First-principles data

With PBE, we obtain for RbNaH2O2 (space group Pm) (under +1% of biaxial strain in the (001) plane (on the ordered crystal's own axes)) a computed widest band gap in the vicinity of the Fermi level of 2.523 eV and a computed E_LUMO − E_HOMO of 2.523 eV.